Simulation summary

Task: estimate the PBEsol on HSE06 geometries result for Al on B's site next to C on B's site in h-BN (P63/mmc) (at the measured lattice, charge 0, spin 1/2, about C1 symmetry, nucleus: N with 1 C at 1.40 Å and 2 B at 1.43 to 1.46 Å, 1.4 Å from the atom with the most spin).
Answer: isotropic ¹⁴N hyperfine coupling a -1.38 MHz, axial ¹⁴N hyperfine coupling b (A∥ = a + 2b) 1.48 MHz, quadrupole coupling eQVzz/h of ¹⁴N 1.92 MHz and net spin on the atom (in its Voronoi cell) 0.035 electrons

Task: estimate the r²SCAN result for Zn_{Hf} in hafnium monocarbide (Fm-3m) (rich limits set by the pure elements or spontaneous vacancies, ignoring other compounds) (remark: not checked against measurements).
Answer: solution energy (Hf-rich, Zn from bulk Zn) 5.82 eV and solution energy (C-rich, Zn from bulk Zn) 4.38 eV

Q: What does LAK on r2SCAN geometries give for an O atom (bonded to 3 In; 4.00 Å from the defect) at interstitial H (charge -1; as H on metal; nearest metals Ga at 1.7 Å, In at 1.9 Å, Ga at 3.1 Å, Ga at 3.2 Å and In at 3.2 Å) in amorphous In-Ga-O with In:Ga = 1:2 (remark: such values missed their lab check; a learned potential made the glass; usually not the lowest form at this charge; includes a lasting rearrangement of the glass)?
A: The quadrupole coupling C_Q of ¹⁷O is 3.01 MHz.

Q: What does r2SCAN on r2SCAN+rVV10 geometries give for a C atom (in CH3; bonded to 3 H, and to Ga of the surface) of reacted SiHMe3 (split into C2H7Si (on N) and CH3 (on Ga)) on bare, unpassivated (10-10) GaN (coverage 1.01 per nm²) (remark: other products may be lower)?
A: The Bader charge of C (ground state) is -0.40 e, the Bader charge of C (with the core hole, counting its charge) is -1.23 e and the adsorbate's gain of Bader electrons with the core hole (which overstates the charge transfer) is 0.37.

Q: What does PW6B95-D3(BJ)//ωB97X-D3(BJ) give for the gas-phase oxidative addition Ir(EtCp)(CO) + Si2H6 → Ir(EtCp)(SiH3)2(CO) (remark: the same calculation in ωB97M-V missed its lab check on transition metals' reaction enthalpies; strong spin-orbit coupling is left out)?
A: The reaction enthalpy at 298 K is -343.0 kJ/mol.

Q: What does r²SCAN give for heavily doped GaSb (F-43m) with 1.56% substitution of Sb by Si ([Si] = 2.7×10²⁰ cm⁻³) (periodic array of neutral dopants, at the undoped r2SCAN+rVV10 lattice, no spin-orbit coupling) (remark: the same calculation in HSE06 missed its lab check)?
A: The rise of the absorption edge is 0.303 eV, the optical effective mass of the holes is 0.306 m_e and the unscreened plasma energy is 1.11 eV.

Task: estimate the HSE06 result for interstitial Pd in InAl3As4 (P-43m) (an ordered alloy).
Answer: distance from the Pd atom to its nearest neighbour, Al (charge +1) 2.55 Å and distance from the Pd atom to its nearest neighbour, As (charge 0) 2.63 Å

Q: What does DD-r2SCAN give for C_{i} in zincblende carborundum (net spin 1 μB at charge +1 and 2 μB at charge 0) (remark: a lower electronic state was found; the spin is unsure; such barriers missed their lab check, and real ones can be far lower)?
A: The Marcus capture barrier (electron capture at charge +1) is 0.04 eV and the Marcus capture barrier (hole capture at charge 0) is 0.67 eV.

Task: estimate the r2SCAN on r2SCAN+rVV10 geometries result for a Cl atom (bonded to Ge of the surface; accepting an H bond from O) of reacted HCl (split into Cl (on Ge) and H2O (with OH from the slab, with no bond to the surface)) on Ge(100)-(2×1), with one OH and one H on each dimer, and every OH on the same side of the row (coverage 0.78 per nm²) (remark: other products may be lower).
Answer: Bader charge of Cl (ground state) -0.58 e, Bader charge of Cl (with the core hole, counting its charge) 0.06 e and adsorbate's gain of Bader electrons with the core hole (which overstates the charge transfer) 0.36

Task: estimate the r²SCAN result for W substituted on the Co sublattice at the Si-terminated CoSi2(111) ‖ Ta-terminated WC-type TaN(0001) coincidence interface (one solute atom per 0.86 nm², matched at 7:12 surface cells, rotated by 10.9°, TaN strained by -2.2% and -2.2%) (remark: not checked against measurements; an idealized interface, with no sites tried inside the TaN).
Answer: segregation energy from its most stable form, off the lattice sites beside an empty Co site, in bulk CoSi2 (negative if bound) (most stable site) -1.73 eV

Task: estimate the ωB97X-D3(BJ) result for the product complex of the gas-phase protolysis TaCp(CO)4 + HCOOH → Ta(HCOO)(CO)4 + CpH (singlet).
Answer: Ta-C distance (bond that the reaction breaks) 2.31 Å, Ta-C Mayer bond order (bond that the reaction breaks) 2.41, H-O distance (bond that the reaction breaks) 2.51 Å, H-O Mayer bond order (bond that the reaction breaks) 0.00, Ta-O distance (bond that the reaction forms) 2.22 Å and Ta-O Mayer bond order (bond that the reaction forms) 0.62

Task: estimate the r2SCAN molecular dynamics result for the recoil ejection of HfF from the surface of fluorinated m-HfO2(001) with 7.6 bridging F nm⁻², plus 5.7 nm⁻² O → 2 F replacements (kick along the outward normal to the group HfF as a whole, which has 2 Hf-O and 5 Hf-F bonds to the surface and whose Hf lies 1.61 Å below the highest atom, 1.06 nm² cell at 0 K, one trajectory after a recoil of 7.658 eV, the departing fragment being the kicked atoms with any ligands that hung on them, less any that have broken away) (remark: may be off, as the trajectory didn't conserve energy well).
Answer: force pulling the departing fragment back (at 242.04 fs) 1.90 eV/Å and force pulling the departing fragment back (at 308.03 fs) 0.57 eV/Å

Task: estimate the harmonic transition-state theory on rev-vdW-DF2 result for the elementary step ScI3* → ScI2* + I* on Al3Sc(111) (Al/Sc termination, Sc precoverage 10.3 nm⁻²) (1.16 nm² cell) (remark: this method missed its lab check on clean surfaces' barriers; the saddle has no imaginary mode on a rigid slab; may be too fast, as any rise to the separated fragments isn't counted).
Answer: log10 of the reaction probability per collision from the gas (300 °C) 0.0

Q: What does one-shot HSE06 on r2SCAN+rVV10 orbitals and geometries give for a free-standing (100)-cut slab of CaF₂-type CeO2 (Fm-3m) containing 6 cation planes (with 3 HF taken up on each face per 29 Å² cell) (remark: not checked against measurements; some molecules are loosely bound and turn easily; sensitive to the arrangement of H; the k-mesh can miss a band edge)?
A: The ionisation energy (mean of both faces) is 8.29 eV.

Q: What does r²SCAN give for Ta_{Ti} in Ru1 Ti1 (Pm-3m)?
A: The Bader charge of Ta is 1.22 e, the magnetic moment of Ta is 0 μB, the relaxation volume is 2.7 Å³, the shortest Ta-Ru distance is 2.67 Å and the shortest Ta-Ti distance is 3.09 Å.

Q: What does HISS give for C on O's site with added H near the interface of amorphous SiO2 on amorphous InGaZnO4 (model 2) (1.7 Å into the amorphous SiO2 from interface 1) (remark: one site in one model; the passivant doesn't stay bonded at the defect; a nearby site is lower; a lower state of another sort isn't counted; includes a wider rearrangement of the stack; an unsure charge correction; the same calculation in HSE06 missed its lab check)?
A: The transition level above valence band of amorphous InGaZnO4 (+5/+4) is 1.83 eV.

Task: estimate the rev-vdW-DF2//r2SCAN+rVV10 result for initially bare Si(111), with adatoms and rest atoms (2×2), after adsorbing 2.6 F per nm² (1.53 nm² cell) (remark: a rebuilt layer, which a real surface needn't reach; r2SCAN+rVV10 missed its lab check on level shifts).
Answer: shift of the vacuum level from the unmodified surface (against the potential deep in the slab) 0.42 eV

Task: estimate the PBEsol on r2SCAN geometries result for an excess Nb atom in non-crystalline Ti42Si8N50 (relaxed from the largest voids, mean over sites) (remark: not checked against measurements; a learned potential made the glass).
Answer: solution energy (against bulk Nb) -0.77 eV

Task: estimate the r²SCAN result for a nearest-neighbor Cl_{S}–H_{i} pair in tungstenite (tungsten disulphide) (P6_3/mmc) (2H polytype, at the measured lattice, charge -1, Cs symmetry, local vibrational mode: the 2nd highest of 5).
Answer: isotope shift of the harmonic wavenumber (D in place of the defect's H) -388.8 cm-1 and harmonic H/D wavenumber ratio (D in place of the defect's H) 1.407

Q: What does HISS give for interstitial O near the interface of amorphous Al2O3 on bixbyite In2O3(001) (7.5 Å into the bixbyite In2O3 from interface 1, bonded to 1 In + 2 O at charge +2, bonded to 4 In at charge -2, Fermi level at the VBM of bixbyite In2O3, against O2 molecules) (remark: one site in one model; not converged with the cell's size; not checked against measurements)?
A: The formation energy (charge +2) is -1.36 eV.

Q: What does r2SCAN ΔSCF on r2SCAN+rVV10 geometries give for a surface O atom (bonded to 3 Zn, and to B of the adsorbate; 1.5 Å below the adsorbate-free surface's top heavy atom) beside the adsorbed product of the step O-H* + BCl3 → O-BCl2* + HCl on hydroxylated wurtzite ZnO(10-10) with 3.0 terminal OH, 3.0 bridging OH and 3.0 H2O per nm² (coverage 0.75 per nm²) (remark: its lab check passed, but had no case like this; the product may have lower forms)?
A: The core-level O 1s binding energy (from the vacuum level of the adsorbate-free surface, calibrated to one measured line) is 536.25 eV, the core-level O 1s binding-energy shift (relative to the substrate's own line) is 1.29 eV, the initial-state part of the O 1s shift (relative to the substrate's own line) is 0.74 eV and the final-state (screening) part of the O 1s shift (relative to the substrate's own line) is 0.55 eV.

Q: What does G0W0@ωB97X-D3(BJ)//ωB97X-D3(BJ) give for gaseous BBr2 (name: boron dibromide) (remark: not checked against measurements)?
A: The binding energy of occupied level 7 (counted from the highest, with levels of like energy grouped) is 13.8 eV, the binding energy of occupied level 8 (counted from the highest, with levels of like energy grouped) is 14.1 eV, the binding energy of occupied level 9 (counted from the highest, with levels of like energy grouped) is 16.2 eV, the binding energy of occupied level 10 (counted from the highest, with levels of like energy grouped) is 16.8 eV, the binding energy of occupied level 11 (counted from the highest, with levels of like energy grouped) is 24.8 eV and the binding energy of occupied level 12 (counted from the highest, with levels of like energy grouped) is 25.6 eV.

Q: What does HSE06 on r2SCAN geometries give for a Zn atom (bonded to 5 O; to 4 O without the defect; 2.71 Å from the defect) at interstitial H (charge -1; as a hydroxyl; nearest metals Zn at 2.4 Å, Zn at 2.5 Å, Zn at 2.7 Å, Zn at 2.8 Å and In at 2.8 Å) in amorphous In-Zn-O with In:Zn = 1:5 (remark: such values missed their lab check; a learned potential made the glass; it may ionize in a larger cell; metals trap two of the electrons, and in HSE06 such forms are almost never as stable as charge +1; includes a lasting rearrangement of the glass)?
A: The quadrupole coupling C_Q of ⁶⁷Zn is 11.6 MHz.

Q: What does TASK give for C interstitial near the amorphous HfO2/amorphous InGaZn4O7 interface (1.1 Å into the amorphous InGaZn4O7 from interface 2, bonded to 3 O at charge +4, bonded to 1 In + 2 O at charge 0) (remark: one site in one model; a metastable level in HSE06; its depth differs with its charge; the same calculation in HSE06 missed its lab check)?
A: The transition level above valence band of amorphous InGaZn4O7 (+3/+2) is 1.03 eV.